Formula, Space group, System, Functional, Remark, Result
LaAgCdSb2, P3m1, +1.5% [11-20]/[1-100] shear strain, DFT-PBEsol, -, energy difference ΔE with respect to the unstrained lattice 0.595 meV/atom; shear stress component 0.462 GPa
LaThN2I, P21/m, at p = 2 GPa, DFT-HSE06, without LO-TO splitting, highest Γ-point phonon frequency 623 1/cm